First-principles data

HSE06 on r2SCAN geometries gives an O atom (bonded to 4 In; 2.64 Å from the defect) at an O vacancy holding two H (charge +2; as one H on metal and a hydroxyl; the missing O was bonded to 3 In; nearest metals In at 1.8 Å, In at 2.2 Å, In at 2.3 Å, In at 3.7 Å and In at 3.7 Å) in amorphous In-Ga mixed oxide with a molar In-to-Ga ratio of 3:1 (remark: such values missed their lab check; a learned potential made the glass) a quadrupole coupling C_Q of ¹⁷O of 2.39 MHz. LAK + defect scattering theory gives N at an interstitial site (Nᵢ) in Cu₂Al₃ (space group #164) (remark: not checked against measurements) a residual resistivity in the dilute limit (averaged over directions) of 25.2 μΩ cm per at.%.